When Mg substituting for Cu (12-fold site) in Cu2Sb (P4/nmm) (1 in 16) is calculated with LDA, the N(E) within ~0.4 eV of EF is 0.292 states/eV per atom.
We ran PBEsol on monoclinic PdSSe (#14) and found that its N(E) within ~0.4 eV of EF is 0.223 states/eV per atom, its Hill-averaged shear modulus GH is 21.61 GPa and its E_VRH is 55.47 GPa.
When rock-salt NTi (#225) is calculated with PBEsol, the N(E) within ~0.4 eV of EF is 0.396 states/eV per atom.
When monoclinic Ag (#12) is calculated with PBEsol, the N(E) within ~0.4 eV of EF is 0.266 states/eV per atom.